Calculated properties

At the DFT (PBEsol) level, monoclinic CdCu2O8V2Zn (C2/m) (+3% isotropic strain within the (001) plane) shows an average volume per atom of 12 Å³ per atom.